First-principles data

With r²SCAN+rVV10, we obtain for a surface Al atom (bonded to 5 O, and to S of the adsorbate; 2.0 Å below the adsorbate-free surface's top heavy atom) beside intact adsorbed EtSH on amorphous Al2O3 with a surface OH density of 7.2 nm⁻² (surface coverage 0.90 nm⁻²) (remark: one small patch, and a learned potential made the glass; the surface is metastable, as it has a lower form) an Al-O bond length (min) of 1.83 Å, an Al-O bond length (max) of 2.04 Å and an Al–S bond length to the adsorbate of 2.56 Å.